## rutile (titanium(IV) oxide), H_{i}, net spin 0 μB at charge +1 and 1 μB at charge 0
DD-r2SCAN results
remark: depends on the cell's size; the host also self-traps holes; from an extrapolated curve; such barriers missed their lab check, and real ones can be far lower
Marcus barrier for hole capture in charge state 0: 1.64 eV

## beta-gallia (space group C2/m), Se_{O}, on the O site with 4 Ga neighbours at a mean 2.01 Å, net spin 0 μB at charge +6 and 1 μB at charge +5
HISS results
remark: it has rearranged away from the named sites; one charge is never the lowest (negative U); an unsure charge correction; the carrier changes its orbital on the way; such barriers missed their lab check, and real ones can be far lower
nonradiative electron capture barrier in the Marcus approximation, charge state +6 before capture: 0.11 eV

## zinc-blende GaAs (space group F-43m), Ga on As's site next to a vacancy of As, net spin 0 μB at charge +1 and 1 μB at charge 0, in a metastable form at charge 0
HISS results
remark: such barriers missed their lab check, and real ones can be far lower
nonradiative electron capture barrier in the Marcus approximation, charge state +1 before capture: 0.06 eV
classical barrier to hole trapping by the defect in charge state 0, from configuration-coordinate curves: 0.14 eV
Marcus barrier for hole capture in charge state 0: 0.00 eV

## c-elemental silicon, Bi_{Si}–Si_{i}, net spin 1 μB at charge +2 and 0 μB at charge +1, in a metastable form at charge +1
DFT (r2SCAN) results
remark: one charge is never the lowest (negative U); it has rearranged away from the named sites; the pair isn't bound at some charges; such barriers missed their lab check, and real ones can be far lower
nonradiative electron capture barrier in the Marcus approximation, charge state +2 before capture: 0.16 eV
classical barrier to hole trapping by the defect in charge state +1, from configuration-coordinate curves: 0.00 eV
Marcus barrier for hole capture in charge state +1: 0.00 eV